Calculated properties

indium monoiodide [Fm-3m]; DFT (r2SCAN); net moment 0.00 μB per atom
Fe4RhAlSi4 [P4mm]; DFT (r2SCAN); net moment 0.00 μB per atom
rhombohedral perovskite potassium metaniobate; r2SCAN+rVV10; net moment 0.00 μB per atom
Ta2Fe4ZnSi [P4/mmm]; r2SCAN+rVV10; net moment 0.00 μB per atom
Sc2SbTe [Pmma]; r2SCAN+rVV10; net moment 0.00 μB per atom
Bi2MnO4 [P21/c]; r2SCAN+U; net moment 0.00 μB per atom
K2CdSnTe2Se2 [Fmm2]; hybrid DFT (HSE06); net moment 0.00 μB per atom
rock salt silver monochloride; DFT (r2SCAN); net moment 0.00 μB per atom